Compound & Symmetry & Method & Result \\
\hline
RbPrTe$_{4}$ & P4/nbm, no. 125 & r2SCAN+rVV10 & in-plane (ab) hole effective mass 0.27 mₑ; m$_{h}$* (∥ c) 27 mₑ \\
K3Sr2AmO6 & C2/m & r2SCAN & hole effective mass at 9 degrees from the crystallographic a direction 6.3 mₑ; hole effective mass along b 7.4 mₑ; m* of holes at 9° from the normal to (001) 13 mₑ \\
Ba$_{2}$LaGaTe$_{5}$ & P$\bar{1}$, no. 2 & r2SCAN+rVV10 & m* of holes at 12° from the normal to (001) 0.26 mₑ; m$_{h}$* (4° from b) 1.2 mₑ; m$_{h}$* (8° from a*) 1.6 mₑ \\
Cd(N$_{2}$H$_{5}$)$_{2}$(SO$_{4}$)$_{2}$ & P$\bar{1}$, no. 2 & r2SCAN+rVV10 & m* of holes at 21° from the normal to (001) 1.5 mₑ; hole effective mass at 15° from the normal to the ac plane 4.7 mₑ; hole effective mass at 8 degrees from the crystallographic a direction 10 mₑ \\
Pb$_{4}$GdSb$_{3}$O$_{13}$ & R3m, no. 160 & r2SCAN & in-plane (ab) hole effective mass 2.3 mₑ \\
PtTeICl & P2$_{1}$/m, no. 11 & r2SCAN+rVV10 & hole effective mass m$_{h}$* at 3° to the [10$\bar{1}$] axis 1.5 mₑ; effective mass of holes in the plane normal to that direction 0.42 mₑ \\
WSiO5 & C2/c & r2SCAN & m$_{h}$* (4° from a*) 2.1 mₑ; hole mass 4° off the c-axis 3.5 mₑ; hole effective mass along b 4.1 mₑ \\
CsTb(CO$_{3}$)$_{2}$ & C2/c, no. 15 & r2SCAN & hole effective mass m$_{h}$* at 16° to the [101] axis 1.7 mₑ; hole effective mass along b 4.7 mₑ; hole effective mass m$_{h}$* at 3° to the [10$\bar{1}$] axis 18 mₑ \\
KFeH$_{4}$P$_{4}$O$_{14}$ & P$\bar{1}$, no. 2 & r2SCAN+U+rVV10 & hole effective mass m$_{h}$* at 20° to the [11$\bar{1}$] axis 23 mₑ; m$_{h}$* (19° from a*) 38 mₑ \\
RbAg2Be2F7 & R32 & r2SCAN & in-plane (ab) hole effective mass 22 mₑ \\
Yb$_{2}$CoRhO$_{6}$ & C2/m, no. 12 & r2SCAN+U & m$_{h}$* (6° from a*) 2.6 mₑ; hole effective mass along b 6.6 mₑ; hole mass 6° off the c-axis 14 mₑ \\
NH$_{4}$(C$_{2}$HO$_{4}$)(C$_{2}$H$_{2}$O$_{4}$)·2H$_{2}$O & P$\bar{1}$, no. 2 & r2SCAN+rVV10 & hole effective mass m$_{h}$* at 13° to the [1$\bar{1}$1] axis 10 mₑ; hole effective mass m$_{h}$* at 12° to the [111] axis 14 mₑ \\
Li$_{2}$SrCaCl$_{6}$ & R3, no. 146 & r2SCAN+rVV10 & in-plane (ab) hole effective mass 9.0 mₑ; m$_{h}$* (∥ c) 1.7 mₑ \\
C$_{3}$H$_{12}$BiCl$_{3}$N$_{6}$S$_{3}$ & Cc, no. 9 & r2SCAN+rVV10 & m* of holes at 18° from the normal to (001) 3.5 mₑ; hole effective mass along b 7.6 mₑ; hole effective mass at 18 degrees from the crystallographic a direction 9.3 mₑ \\
Ba$_{3}$MgGe$_{2}$O$_{8}$ & P$\bar{3}$m1, no. 164 & r2SCAN & in-plane (ab) hole effective mass 9.1 mₑ; m$_{h}$* (∥ c) 2.8 mₑ \\
C$_{14}$H$_{18}$Cl$_{2}$N$_{2}$ & C2, no. 5 & r2SCAN+rVV10 & m$_{h}$* (∥ c) 1.8 mₑ; hole effective mass along a* 39 mₑ; hole effective mass along b 47 mₑ \\
AcCuOS & P4/nmm, no. 129 & r2SCAN & in-plane (ab) hole effective mass 0.89 mₑ; m$_{h}$* (∥ c) 7.8 mₑ \\
K$_{2}$CdBe$_{2}$S$_{4}$ & C2/m, no. 12 & r2SCAN & hole effective mass along b 0.32 mₑ; a-axis hole effective mass 5.2 mₑ; effective hole mass along the ab-plane normal 12 mₑ \\
Cu$_{2}$CoMn$_{3}$(PO$_{4}$)$_{6}$ & P1, no. 1 & r2SCAN+U & hole effective mass at 4° from the normal to the ac plane 3.0 mₑ; hole effective mass at 19 degrees from the crystallographic a direction 3.2 mₑ; hole mass 21° off the c-axis 18 mₑ \\
CuFeCr2O7 & P1 & r2SCAN+U & hole effective mass m$_{h}$* at 17° to the [10$\bar{1}$] axis 1.2 mₑ; hole effective mass m$_{h}$* at 11° to the [101] axis 3.7 mₑ; hole effective mass at 19° from the normal to the ac plane 7.1 mₑ \\
Mg$_{2}$CoCl$_{6}$ & P$\bar{3}$1m, no. 162 & r2SCAN+U+rVV10 & in-plane (ab) hole effective mass 11 mₑ; m$_{h}$* (∥ c) 32 mₑ \\
CuMg$_{2}$V$_{2}$O$_{8}$ & P2$_{1}$/c, no. 14 & r2SCAN & m* of holes at 12° from the normal to (001) 12 mₑ; hole effective mass at 12 degrees from the crystallographic a direction 37 mₑ; hole effective mass along b 41 mₑ \\
MnCrTiO6 & P42nm & r2SCAN+U & in-plane (ab) hole effective mass 1.6 mₑ; m$_{h}$* (∥ c) 17 mₑ \\
ZnC$_{4}$N$_{2}$S$_{4}$O$_{8}$F$_{12}$ & P2$_{1}$/c, no. 14 & r2SCAN+rVV10 & hole effective mass along b 12 mₑ; a-axis hole effective mass 16 mₑ \\
NaAc(CO$_{3}$)$_{2}$ & Pmc2$_{1}$, no. 26 & r2SCAN & a-axis hole effective mass 2.0 mₑ; m$_{h}$* (∥ c) 20 mₑ; hole effective mass along b 32 mₑ \\
CrHfNbO$_{6}$ & P4$_{2}$nm, no. 102 & r2SCAN+U & in-plane (ab) hole effective mass 5.9 mₑ; m$_{h}$* (∥ c) 9.7 mₑ \\
Cs2RbYCl6 & Pmmn & r2SCAN+rVV10 & a-axis hole effective mass 1.7 mₑ; hole effective mass along b 15 mₑ; m$_{h}$* (∥ c) 15 mₑ \\
C$_{12}$H$_{24}$MgO$_{2}$ & P$\bar{1}$, no. 2 & r2SCAN+rVV10 & hole mass 6° off the c-axis 8.3 mₑ \\
Li$_{2}$YBiTe$_{4}$ & P2/m, no. 10 & r2SCAN+rVV10 & hole effective mass m$_{h}$* at 14° to the [10$\bar{1}$] axis 0.15 mₑ; hole effective mass m$_{h}$* at 15° to the [101] axis 0.62 mₑ; hole effective mass along b 0.79 mₑ \\
CaAc2H8 & Immm & r2SCAN & a-axis hole effective mass 0.31 mₑ; m$_{h}$* (∥ c) 0.85 mₑ; hole effective mass along b 1.8 mₑ \\
SrCa$_{2}$(TeO$_{3}$)$_{3}$ & P2$_{1}$, no. 4 & r2SCAN & m$_{h}$* (19° from a*) 3.0 mₑ; hole effective mass along b 5.7 mₑ; hole mass 19° off the c-axis 9.1 mₑ \\
InPuCl5 & C2/c & r2SCAN+rVV10 & m* of holes at 3° from the normal to (001) 2.6 mₑ; hole effective mass at 3 degrees from the crystallographic a direction 7.0 mₑ; hole effective mass along b 8.2 mₑ \\